With PBE0@PBE, we obtain for GaInZn₂MgO₆ [Pm] (+1.5% biaxial strain in the (001) plane) a calculated minimum direct energy gap of 3.384 eV.
With M06-HF, we obtain for ordered PbMgS₀.₅Se₁.₅ [P4mm] (at 6 GPa) a calculated minimum direct energy gap of 5.827 eV.